First-principles data

Rb2Co2NiS4 in Fmmm / r²SCAN / formation energy: -0.8 eV per atom